First-principles data

[DFT-r2SCAN] CdBe2Se3 (space group Fdd2) (remark: signs depend on the cell's orientation): second-harmonic coefficient (d32) = 10.6 pm/V, second-harmonic coefficient (d31) = -10.5 pm/V, second-harmonic coefficient (d33) = 0.53 pm/V
[DFT-r2SCAN] YInTe3 (space group Ama2) (remark: signs depend on the cell's orientation): second-harmonic coefficient (d33) = -61.4 pm/V, second-harmonic coefficient (d31) = 42.9 pm/V, second-harmonic coefficient (d32) = 15.3 pm/V
[DFT-r2SCAN] SrCa3Sn4O12 (space group Pm) (remark: signs depend on the cell's orientation): second-harmonic coefficient (d32) = -0.37 pm/V, second-harmonic coefficient (d11) = 0.31 pm/V, second-harmonic coefficient (d33) = -0.23 pm/V, second-harmonic coefficient (d31) = -0.21 pm/V, second-harmonic coefficient (d13) = -0.04 pm/V, second-harmonic coefficient (d12) = -0.03 pm/V
[DFT-r2SCAN] GaSe2 (space group P1) (remark: signs depend on the cell's orientation): second-harmonic coefficient (d31) = 54.2 pm/V, second-harmonic coefficient (d13) = -35.6 pm/V, second-harmonic coefficient (d16) = -32.7 pm/V, second-harmonic coefficient (d33) = 20.9 pm/V
[DFT-r2SCAN] Y2CuAuO4 (space group P-6m2) (remark: signs depend on the cell's orientation): second-harmonic coefficient (d22) = 1.16 pm/V
[DFT-r2SCAN] PO2F (space group P212121) (remark: signs depend on the cell's orientation): second-harmonic coefficient (d14) = -0.07 pm/V
[DFT-r2SCAN] MgZnS2 (space group R3m) (remark: signs depend on the cell's orientation): second-harmonic coefficient (d22) = 5.21 pm/V, second-harmonic coefficient (d33) = -3.53 pm/V, second-harmonic coefficient (d31) = 2.57 pm/V
[DFT-r2SCAN] gamma-CaP2O6 (space group Cc) (remark: signs depend on the cell's orientation): second-harmonic coefficient (d13) = -0.09 pm/V, second-harmonic coefficient (d11) = -0.08 pm/V, second-harmonic coefficient (d33) = 0.07 pm/V, second-harmonic coefficient (d31) = 0.06 pm/V, second-harmonic coefficient (d12) = 0.06 pm/V, second-harmonic coefficient (d32) = 0.04 pm/V